| formula | case | functional | remark | intrinsic Ec from the steepest slope of the path (forward) [MV/cm] | intrinsic coercive field from the maximum slope of the switching path, backward [MV/cm] |
|---|---|---|---|---|---|
| polar Pca2₁ phase of ZrO₂ with 3.12 cat.% Ca and compensating vacancies on 1.56% of O sites | ε = -3% (biaxial), (001) film, Zr₃₁CaO₆₃ SQS supercell, uniform P reversal, oxygen moving across the cation planes via a Pbcm structure | DFT (LDA) | the same calculation in r2SCAN+rVV10 missed its lab check; real films switch at far lower fields | 17.2 | 18.4 |